Computed values

[DFT-r2SCAN] sodium interstitial in amorphous Ru₇₀Ta₃₀, relaxed from the largest voids, site-averaged (remark: a learned potential made the glass): Na Bader charge in the transition state for the lowest-barrier migration hop = 0.72 e, V_Bader(Na) at the lowest-barrier saddle point = 6.8 Å^3, local magnetic moment of Na at the transition state of the lowest-barrier jump = 0 Bohr magnetons, Na nearest-neighbor distance in the transition state of the easiest hop = 2.52 Å
[LAK on r2SCAN geometries] non-crystalline In₂O₃, O atom (bonded to 3 In at 2.07 to 2.18 Å), quenched sample no. 5, free of defects (remark: such values missed their lab check; a learned potential made the glass): C_Q(¹⁷O) = 4.70 MHz
[ωB97X-D3(BJ) (ωB97X-V for some structures)] product complex of the gas-phase ligand exchange Mo(N(CH3)2)4 + Al(CH3)3 → Mo(N(CH3)2)3(CH3) + Al(N(CH3)2)(CH3)2, multiplicity = 1 (remark: spin-contaminated): ΔS(298 K, 1 bar) relative to separated reactants = -221.6 J/(mol K)
[r2SCAN+rVV10] clean monoclinic HfO₂(001) surface, surface Hf atom (bonded to 4 O, and to 2 F of the adsorbate; 0.8 Å below the adsorbate-free surface's top heavy atom) beside intact adsorbed SiF4, coverage = 0.95/nm2 (remark: the surface is metastable, as it has a lower form; at best metastable, as a reacted form is lower; a bond of the surface opens): minimum Hf–O bond length = 1.89 Å, largest bonded Hf–O distance = 2.16 Å, shortest Hf–F_ads bond distance = 2.20 Å, longest Hf–F(ads) bond length = 2.29 Å
[PBEsol ΔSCF on r2SCAN geometries] hexagonal La2O3 in P-3m1, Si on La's site next to interstitial H, charge -2, atom: O with 1 Si at 1.72 Å and 3 La at 2.50 to 2.77 Å, 1.7 Å from the defect (remark: such values missed their lab check): O 1s binding energy shift with respect to the corresponding site in the pristine bulk = 0.46 eV, O 1s core-level binding energy shift relative to the average over O sites in the perfect crystal = 0.59 eV
[TASK] oxygen vacancy (V_O) in the vicinity of the GeO₂/Ge(110) interface, d = 0.3 Å from interface 1 into a-GeO₂, local coordination 2 × Ge (remark: one site in one model; shallow levels aren't counted): stable defect charge state q from VBM to CBM of Ge = 0.00 e
[DD-r2SCAN] corundum (Al₂O₃), C_O, total magnetic moment 2 μB for q = 0 and 1 μB for q = -1: configuration coordinate displacement ΔQ for the 0/-1 transition = 1.53 amu^½ Å, largest atomic displacement between the 0 and -1 charge states = 0.11 Å
[r2SCAN on r2SCAN+rVV10 geometries] 2H-MoTe₂ (space group P63/mmc) doped with 1.6×10²¹ cm⁻³ iodine occupying 6.25% of the tellurium sites, bulk, neutral dopants in a periodic supercell, pristine r2SCAN+rVV10 lattice constants, 3m site symmetry, SOC neglected (remark: not checked against measurements; another form is close in energy, and other methods may prefer it; its carriers are neither clearly free nor bound): energy of the conduction valley at K relative to the band edge in the undoped host = 0.139 eV, undoped-host depth of the valence-band extremum at K below the valence-band edge = 0.071 eV, change on doping of the energy by which the K valence valley sits below EV = -0.137 eV
[detailed balance with unit sticking on optB88-vdW//rev-vdW-DF2] CH₂CHCHCH₂ adsorbate on Ir(100) (remark: the same calculation in rev-vdW-DF2 missed its lab check on binding energies): log10(k_des/s⁻¹) at 200 °C = -12.3, log10(k_des/s⁻¹) at 300 °C = -7.0, log10(k_des/s⁻¹) at 400 °C = -3.2
[PBEsol ΔSCF on r2SCAN+rVV10 geometries] pristine GaN(101̄0), O atom (in C5HF6O2; bonded to C, and to Ga of the surface; O-C 1.38 Å, O-surface Ga 1.89 Å) of reacted hexafluoroacetylacetone (enol) (split into C5HF6O2 (on Ga and N) and H (on N)), coverage = 1.01/nm2 (remark: not checked against measurements; other products may be lower): O 1s chemical shift relative to O bonded to C in gas-phase Hhfac = -3.03 eV
[DFT-HSE06] Ge, V_Ge-C_Ge pair, most stable geometry for each charge state (remark: the spin is unsure): (-1/-2) thermodynamic transition level above the valence band edge = 0.46 eV, pressure coefficient of the energy separation from the VBM up to the (-1/-2) level = -4 meV/GPa, pressure coefficient of the (-1/-2) transition level relative to the conduction band, as depth below the CBM = 54 meV/GPa
[PBEsol on HSE06 geometries] HfZrO₄ in Pc, #7, V_Zr-W_Hf pair, polar orthorhombic phase, Hf and Zr in alternate (001) planes, charge -1, spin 1/2, about C1 symmetry, nucleus: Hf with 7 O at 2.01 to 2.29 Å, 2.12 Å from the atom with the most spin (remark: this charge is never the stable one; the isotropic part lacks core polarization): isotropic component of the ¹⁷⁷Hf hyperfine tensor = -19.4 MHz, ¹⁷⁷Hf anisotropic hyperfine parameter b (A∥ = a + 2b) = -0.61 MHz
[RPBE//rev-vdW-DF2] the reaction C2H6* → 2 CH3* on Al/Ru-terminated RuAl(110) (remark: not checked against measurements): energy change of the surface reaction, each species adsorbed on its own = 0.56 eV
[DFT-PBEsol] dimerized Si(100) slab (2×1 reconstruction, one terminal H per dimer atom), band of the C-C stretch of CH3 bonded to C (mixed with the C-C stretch of CH2 bonded to C and Si; one mode per cell) at the reacting site after the step Si-H* + Si(nPr)Cl3 → Si-Si(nPr)Cl2* + HCl, A_cell = 1.2 nm² (remark: the product may have lower forms): mean length of the bonds involved in the stretch = 1.521 Å
[DFT-PBEsol] substitutional Si on Mo sites at the (114)[11̄0] symmetric tilt grain boundary of C11b-MoSi₂, 0.81 nm² per antisite atom (remark: not checked against measurements): energy change on moving the solute from a substitutional site in bulk MoSi₂ to the most stable segregation site = -2.16 eV
[DFT-r2SCAN] alpha-BeO, F_O-B_Be pair, charge +1, Cs symmetry, atom: the defect's B, with 3 O as neighbours: highest single-atom vibrational wavenumber with all other atoms frozen = 776 cm⁻¹, middle principal Einstein frequency of the atom with the rest of the lattice held fixed = 754 cm⁻¹, Einstein wavenumber along the softest principal axis (all other atoms fixed) = 734 cm⁻¹
[ωB97M-V//ωB97X-D3(BJ)] gas-phase abstraction Ru(CH2CHCH2)2(cod) + OH → Ru(cyclo[CH2CH2CHCHCH2CHCHCH])(CH2CHCH2)2 + H2O, cod: 1,5-cyclooctadiene (remark: this method missed its lab check on transition metals' reaction enthalpies): reaction enthalpy ΔHr (298 K) = -81.7 kJ/mol, ΔG of reaction at 100 °C and 1 bar = -93.6 kJ/mol, ΔG of reaction at 200 °C and 1 bar = -96.7 kJ/mol, ΔG of reaction at 300 °C and 1 bar = -99.9 kJ/mol, ΔG of reaction at 400 °C and 1 bar = -103.2 kJ/mol
[ωB97X-D3(BJ)] gas-phase W(CH₃)₃Cl₃···Al(CH₃)₃ adduct formed prior to ligand exchange to W(CH₃)₄Cl₂ and Al(CH₃)₂Cl, multiplicity = 1: interatomic distance R(W-Cl) for the bond cleaved during the reaction = 2.40 Å, Mayer bond order for the tungsten–chlorine bond that undergoes cleavage in the reaction = 0.80, interatomic distance R(Al-C) for the bond cleaved during the reaction = 1.98 Å, Mayer bond order for the aluminum–carbon bond that undergoes cleavage in the reaction = 1.00, d(W–C) for the bond formed by the reaction = 3.90 Å, Mayer bond order (MBO) of the W–C bond created during the reaction = 0.05
[detailed balance with unit sticking on RPBE//rev-vdW-DF2] SiF₂ adsorbate on Pt(111) (remark: the same calculation in rev-vdW-DF2 missed its lab check on binding energies): log10(k_des/s⁻¹) at 200 °C = -11.4, log10(k_des/s⁻¹) at 300 °C = -6.5, log10(k_des/s⁻¹) at 400 °C = -3.1
[DFT-r2SCAN] amorphous indium gallium zinc oxide with an atomic ratio of In:Ga:Zn = 2:3:1, In atom (bonded to 6 O; 3.36 Å from the defect) at an O vacancy holding one H (charge -1; as H on metal; the missing O was bonded to 1 In, 1 Ga and 2 Zn; nearest metals Zn at 1.8 Å, Zn at 1.9 Å, Ga at 2.1 Å, In at 2.4 Å and In at 3.4 Å) (remark: not checked against measurements; a learned potential made the glass; metals trap two of the electrons, and in HSE06 such forms are almost never as stable as charge +1; without the cell's charged background, about 0.2 eV higher per unit of positive charge; with the core hole its sign may differ): initial-state ΔBE(In 1s) vs. the In mean in the defect-free film = -0.27 eV, initial-state In 1s core-level binding energy shift relative to the same atom in the defect-free structure = -0.38 eV
[DFT-HSE06] N_O near the a-Al₂O₃/a-InGaZnO₄ interface, d = 5.2 Å from interface 2 into a-Al₂O₃, local coordination 3 × Al (remark: one site in one model; shallow levels aren't counted; a nearby site is lower; a lower state of another sort isn't counted; includes a wider rearrangement of the stack; a more oxidized form may be more stable): preferred charge state for a Fermi level at the valence band top of amorphous InGaZnO₄ = 5 e, q(EF = E_CBM), a-InGaZnO₄ = -1 e
[rev-vdW-DF2] α-cristobalite SiO₂(101) surface with 4.9 single silanol groups per nm², band of the antisymmetric C-H stretch of CH3 bonded to N (the lower in wavenumber of 2 such; 5 modes per cell) at the reacting site after the step O-SiMe3* + ZrCp(NMe2)3 → O-Zr(C5H5)(NMe2)2* + SiMe3(NMe2) (earlier: SiMe3(NMe2) binds at O-H and loses NMe2 as HNMe2), A_cell = 1.6 nm² (remark: not checked against measurements; the product may have lower forms): per-cell infrared absorption intensity for light polarized normal to the surface = 43 km/mol
[DFT-r2SCAN] amorphous indium zinc oxide with an atomic In:Zn ratio of 1:2, O atom (bonded to 4 Zn; 3.06 Å from the defect) at an O vacancy holding one H (charge +1; as H on metal; the missing O was bonded to 1 In and 3 Zn; nearest metals Zn at 1.9 Å, Zn at 1.9 Å, In at 2.4 Å, Zn at 2.8 Å and In at 3.0 Å) (remark: not checked against measurements; a learned potential made the glass; includes a lasting rearrangement of the glass; without the cell's charged background, about 0.2 eV higher per unit of positive charge; with the core hole its sign may differ): initial-state ΔBE(O 1s) vs. the O mean in the defect-free film = 0.20 eV, initial-state O 1s core-level binding energy shift relative to the same atom in the defect-free structure = -0.10 eV
[HSE06 on r2SCAN geometries] amorphous indium gallium zinc oxide with an atomic ratio of In:Ga:Zn = 1:2:1, Zn atom (bonded to 5 O; to 4 O without the defect; 3.70 Å from the defect) at an O vacancy with one H 3.9 Å away (charge -1; as H on metal; the missing O was bonded to 1 In and 2 Ga; the metals nearest to the vacant site are In at 1.4 Å, Ga at 1.7 Å, Zn at 2.2 Å, Ga at 2.8 Å and Zn at 3.6 Å) (remark: such values missed their lab check; a learned potential made the glass; metals trap two of the electrons, and in HSE06 such forms are almost never as stable as charge +1): zinc-67 quadrupolar coupling C_Q = -24.8 MHz